Within r²SCAN+rVV10, a surface F atom (bonded to H and Al; level with the adsorbate-free surface's top heavy atom) beside intact adsorbed HF on F-covered AlN(0001) (3 F per 4 topmost Al) (coverage = 1.00/nm2) (remark: the slab has an unscreened polarization field; partly dissociated, with a bond stretched by over 18%; a bond of the surface opens) is found to have a bond length F-H of 1.14 Å and a bond length F-Al of 1.78 Å.